Computed values

crystal	functional	remark	migration energy of the Mg–vacancy pair on Ru sites [eV]
Mg diffusion in bulk Ru	RPBE	the same calculation in r2SCAN missed its lab check	2.16